{"formula": "amorphous SiO2 surface with an OH density of 4.1 nm⁻²", "case": "reaction O-H* + SiH3(NSi2H6) → O-SiH3* + disilazane (first ligand exchange), lateral cell area of 1.45 nm²", "xc": "r2SCAN+rVV10", "remark": "one patch of a glass that a learned potential made", "net charge of the reacting Si atom from Bader analysis of the transition state [e]": 2.89, "net charge of the reacting N atom from Bader analysis of the transition state [e]": -2.12}